{"compound": "bare TiN(100)", "system": "Zr atom (in C6H18N3Zr; bonded to 3 N, and to N of the surface) of the adsorbed product of the step Zr(NMe2)4 → Zr(NMe2)3* + NMe2*, coverage 0.86 per nm²", "method": "RPBE ΔSCF on r²SCAN+rVV10 geometries", "remark": "its lab check passed, but had no case like this; the program warned about the relaxation's electronic state; its calibration, in a metal, may not carry over; the product may have lower forms; less sure for a transition metal in a compound", "Zr 3d5/2 BE (vs. EF, one-point calibration to experiment) [eV]": 179.95}
{"compound": "single Hf atom adsorbed on W(100)", "method": "transition-state theory on RPBE with r²SCAN+rVV10's prefactor", "remark": "the same calculation in r2SCAN+rVV10 missed its lab check on barriers", "per-path rate constant for hopping in the lowest-barrier direction at 25 °C [s⁻¹]": 4.5e-11, "per-path rate constant for hopping in the lowest-barrier direction at 100 °C [s⁻¹]": 1.6e-06, "per-path rate constant for hopping in the lowest-barrier direction at 250 °C [s⁻¹]": 0.26, "per-path rate constant for hopping in the lowest-barrier direction at 400 °C [s⁻¹]": 200}
{"compound": "O interstitial defect near the interface between SiO2 and the underlying Si3N4", "system": "a-SiO2, 5.8 Å from interface 1, bonding 1 O + 1 Si (charge 0) / 2 Si (charge -2)", "method": "DFT-HSE06", "remark": "one site in one model", "total spin magnetisation in charge state 0 [μB]": 0.00, "nearest-neighbour distance of the O atom (O–O), q = 0 [Å]": 1.454, "IAO charge of the O atom, charge state 0 [e]": -0.49}
{"compound": "clean nickel (111) surface", "system": "ordered monolayer of the thiol C10H5F17S (R-SH → RS* + ½ H2, R = 1H,1H,2H,2H-perfluorodecyl), Γ = 2.4 molecules nm⁻², 1/cell", "method": "BEEF-vdW on rev-vdW-DF2 geometries", "remark": "not checked against measurements", "reaction energy per molecule relative to the uncoated surface and gas-phase molecules (negative = favorable) [eV]": -2.09, "bare-surface work function Φ0 [eV]": 5.27}
{"compound": "gas-phase ligand exchange Mo(CH2CHCH2)Cp(CO)2 + SiH2I2 → MoCpI(CO)2 + SiH2ICH2CHCH2", "method": "PW6B95-D3(BJ) on a saddle from the learned potential OrbMol-v2", "remark": "not checked against measurements; DFT didn't confirm this saddle", "saddle-point electronic energy on the singlet PES relative to the reactant asymptote [kJ/mol]": 100.3}
{"compound": "rhombohedral LaAlO3", "space_group": "R-3c", "system": "Ca on La's site next to Ca on La's site, in its lowest form at each charge", "method": "HSEsol", "remark": "rough, as the host's stress is far from linear; not checked against measurements", "V_rel (q = +1, EF = VBM) [Å3]": -3.2, "relaxation volume for q = +1, EF at the CBM [Å3]": -5.0}
{"compound": "the aqueous cleavage of the Si-O bond of Si(CH3)2(OH)-OSi(OH)3 (a cluster model of a low-k organosilicate) by HF2⁻", "system": "3 further explicit waters, etchant at 1 mol/L, associative path", "method": "r²SCAN-D4/SMD//B3LYP-D4", "remark": "this method missed its lab check", "Gibbs free energy of the reactant complex relative to the separated reactants at 25 °C [kJ/mol]": -8.2, "activation free energy from the separated reactants to the first transition state (Si–F bond formation) at 25 °C [kJ/mol]": 56.8, "Gibbs free energy of the intermediate (adduct) relative to the separated reactants at 25 °C [kJ/mol]": 46.4, "ΔGPC relative to isolated reactants (T = 25 °C) [kJ/mol]": -4.9}
{"compound": "cubic gallium monophosphide", "system": "Ga_{P} defect, charge 0, spin 1, about C3v symmetry, nucleus: Ga with 4 P at 2.36 to 2.37 Å, 5.96 Å from the atom with the most spin, mean of 6 alike", "method": "DFT-HSE06", "remark": "the ground state is unsure", "net spin within the atom's Voronoi cell [electrons]": 0.017, "s-projected spin magnetization within the atom's PAW sphere [electrons]": 0.003, "p contribution to the site's PAW-sphere spin magnetisation [electrons]": 0.012, "integrated d spin density inside the atomic PAW sphere [electrons]": 0.004}
{"compound": "In-Zn-O in the amorphous phase (In:Zn at. ratio 1:2)", "system": "Zn atom (bonded to 4 O; 3.90 Å from the defect) at an O vacancy (charge 0; the missing O was bonded to 2 In and 1 Zn; nearest metals In at 1.6 Å, Zn at 1.6 Å, In at 2.1 Å, Zn at 2.9 Å and Zn at 3.2 Å)", "method": "LAK on r²SCAN geometries", "remark": "such values missed their lab check; a learned potential made the glass", "C_Q (e²qQ/h) of ⁶⁷Zn [MHz]": -15.5}
{"compound": "SiH2I2 adsorbed on Co/Si-terminated CoSi(100) precovered with 3.4 CH2CHCH2 per nm²", "system": "1.17 nm² cell", "method": "r²SCAN+rVV10//rev-vdW-DF2", "remark": "the same calculation in rev-vdW-DF2 missed its lab check on clean surfaces; the layer rearranges into a higher form than its reference, and a lower one may exist; it may split as it lands; an adsorbate has partly split; an adsorbed state may be short-lived; the slab's lower magnetic state isn't used", "adsorption energy difference from the bare surface (positive if weaker) [eV]": 0.91}
{"compound": "gaseous PdCl2(tmeda)⁺", "system": "cation of: dichloro(tetramethylethylenediamine)palladium", "method": "ωB97M-V//ωB97X-D3(BJ)", "spin multiplicity of the ground state": 2}
{"compound": "Ga-Zn-O in the amorphous phase (Ga:Zn at. ratio 1:2)", "system": "O atom (bonded to 2 Ga and 2 Zn; 2.74 Å from the defect) at an O vacancy holding two H (charge +2; as one H on metal and a hydroxyl; the missing O was bonded to 2 Ga and 1 Zn; nearest metals Ga at 1.9 Å, Ga at 1.9 Å, Ga at 2.9 Å, Zn at 3.0 Å and Zn at 3.3 Å)", "method": "DFT-r2SCAN", "remark": "not checked against measurements; a learned potential made the glass; without the cell's charged background, about 0.2 eV higher per unit of positive charge; with the core hole its sign may differ", "initial-state oxygen 1s core-electron binding energy minus its mean value in the film without defects [eV]": -0.04, "initial-state oxygen 1s core-electron binding energy minus that of the same atom without the defect [eV]": 0.05}